{"formula": "free-standing rock-salt (Fm-3m) GaN(100) slab with 8 cation layers", "case": "(2×2) cell, 3 H2O(ads)/36 Å² on each side", "xc": "PBEsol on r2SCAN+rVV10 geometries", "remark": "not checked against measurements", "energy difference between the parent bulk and wurtzite (P63mc), parent minus wurtzite [meV per cation]": 873.2}